Computed values

| Crystal | Space group | Method | Result |
|---|---|---|---|
| NaLaNb$_{4}$O$_{12}$ | I4/mmm | r2SCAN | ab-plane effective electron mass 0.32 m_e |
| Cs$_{2}$NaMo$_{3}$F$_{12}$ | R-3m | r2SCAN+U | ab-plane effective electron mass 0.99 m_e; electron effective mass along c 1.7 m_e |
| C17H14O4 | P-1 | r2SCAN+rVV10 | electron effective mass at 8° from the normal to the ac plane 1.1 m_e; effective electron mass at 8° to the [101] direction 5.5 m_e; electron eff. mass (28° off the (100) normal) 34 m_e |
| Yb$_{5}$Ru$_{2}$O$_{12}$ | C2/m | r2SCAN | electron effective mass along a direction 27° from the reciprocal axis c* 43 m_e |
| Rb$_{3}$VO$_{3}$Se | R3c | r2SCAN+rVV10 | ab-plane effective electron mass 10 m_e; electron effective mass along c 15 m_e |
| Li4Tb3DyTe8 | R-3m, rhombohedral | r2SCAN+rVV10 | ab-plane effective electron mass 0.36 m_e; electron effective mass along c 0.49 m_e |
| Sc$_{2}$In$_{3}$PuTe$_{6}$ | C2/m | r2SCAN+rVV10 | electron eff. mass (2° off the (100) normal) 3.6 m_e; b-axis electron effective mass 12 m_e; electron effective mass in a direction tilted 2 degrees from the c axis 12 m_e |
| NaLiSnO$_{3}$ | C2/m | r2SCAN | electron effective mass along a direction 3° from the reciprocal axis c* 0.45 m_e; electron effective mass perpendicular to that direction 0.37 m_e |
| MnCrSnO$_{6}$ | P4$_{2}$nm | r2SCAN+U | ab-plane effective electron mass 11 m_e |
| Tl$_{2}$CuI$_{2}$F$_{2}$ | P-1 | r2SCAN+rVV10 | conduction-band effective mass along the [110] axis 1.3 m_e; effective electron mass at 9° to the [1−1−1] direction 4.9 m_e; effective electron mass at 7° to the [101] direction 17 m_e |
| RbLiSO$_{4}$ | P2$_{1}$/c | r2SCAN | effective electron mass at 20° to the [10−1] direction 0.56 m_e; effective electron mass at 21° to the [101] direction 0.57 m_e; b-axis electron effective mass 0.62 m_e |
| RbAgAuBr6 | P1 | r2SCAN+rVV10 | effective electron mass at 13° to the [011] direction 3.7 m_e; effective electron mass at 16° to the [01−1] direction 5.8 m_e; m$_{e}$* at 15° from a 10 m_e |
| Pr$_{2}$Ti$_{2}$O$_{5}$S$_{2}$ | I4/mmm | r2SCAN | ab-plane effective electron mass 0.62 m_e |
| LiNpSeS | R3m | r2SCAN | ab-plane effective electron mass 0.25 m_e; electron effective mass along c 0.62 m_e |
| BaCoP$_{2}$O$_{7}$ | P2$_{1}$/c | r2SCAN+U | electron mass parallel to the a-axis 40 m_e |
| TlCoCrCl$_{6}$ | C2 | r2SCAN+U+rVV10 | electron effective mass along c 2.4 m_e; electron mass parallel to the a-axis 3.6 m_e; b-axis electron effective mass 4.6 m_e |
| Na$_{2}$MgThS$_{4}$ | P2/m | r2SCAN | conduction-band effective mass along the [101] axis 0.65 m_e; b-axis electron effective mass 0.76 m_e; effective electron mass at 3° to the [10−1] direction 6.6 m_e |
| SrLaTiO4 | Aem2 | r2SCAN+U | electron effective mass along c 1.1 m_e; electron mass parallel to the a-axis 1.1 m_e; b-axis electron effective mass 1.2 m_e |
| rhombohedral PrZnPO | - | r2SCAN | ab-plane effective electron mass 0.52 m_e; electron effective mass along c 1.8 m_e |
| ScMoO4Cl | P4/nmm | r2SCAN | ab-plane effective electron mass 0.79 m_e; electron effective mass along c 8.5 m_e |
| CsSr$_{2}$IO$_{6}$ | R3 | r2SCAN | ab-plane effective electron mass 0.68 m_e; electron effective mass along c 0.67 m_e |
| Li$_{6}$WN$_{4}$ | P4$_{2}$/nmc | r2SCAN | ab-plane effective electron mass 1.6 m_e; electron effective mass along c 2.3 m_e |
| Rb3TlU2Te6 | C2/m | r2SCAN+rVV10 | b-axis electron effective mass 26 m_e; electron eff. mass (18° off the (100) normal) 37 m_e |
| ordered Rb$_{0.4}$Li$_{0.6}$Br | C2/m | r2SCAN+rVV10 | electron mass parallel to the a-axis 0.35 m_e; b-axis electron effective mass 0.37 m_e; m$_{e}$* (⊥ ab) 0.39 m_e |
| IrSe$_{2}$F | P3m1 | r2SCAN+rVV10 | ab-plane effective electron mass 0.77 m_e; electron effective mass along c 1.0 m_e |
| C20H28N8Na2NiO6 | P-1 | r2SCAN+rVV10 | effective electron mass at 16° to the [1−10] direction 29 m_e; m$_{e}$* at 27° from a 42 m_e |
| Sr2PbPuO6 | P21/c, monoclinic | r2SCAN | b-axis electron effective mass 8.8 m_e; electron eff. mass (20° off the (100) normal) 12 m_e |
| Ba2AsBr | R-3m, rhombohedral | r2SCAN+rVV10 | ab-plane effective electron mass 0.46 m_e; electron effective mass along c 0.44 m_e |
| Fr$_{2}$MnF$_{5}$ | P4/mmm | r2SCAN+U | ab-plane effective electron mass 7.2 m_e |
| Li$_{2}$MnNpCl$_{8}$ | P2/m | r2SCAN+U+rVV10 | b-axis electron effective mass 2.9 m_e |
| Sr$_{3}$Ca$_{5}$Mn$_{5}$Ti$_{3}$O$_{24}$ | P1 | r2SCAN+U | conduction-band effective mass along the [01−1] axis 0.35 m_e; conduction-band effective mass along the [011] axis 0.40 m_e |
| Rb$_{2}$Li$_{2}$GeO$_{4}$ | P-1 | r2SCAN | electron effective mass in a direction tilted 18 degrees from the c axis 0.42 m_e; electron eff. mass (24° off the (100) normal) 0.44 m_e; effective electron mass at 21° to the [1−10] direction 0.47 m_e |